Al4CuPd3Zr4 (space group No. 10) by HSE06 → volume per atom 16.9 A^3/atom
δ-Al3Ni2 (space group P-3m1), -2% uniaxial strain along [11-20] by mBEEF → volume per atom 13.2 A^3/atom
Cl2K5N (space group No. 166) by PBEsol → volume per atom 30.1 A^3/atom
AgAuRhSc (space group No. 47) by r2SCAN+SOC → volume per atom 16.5 A^3/atom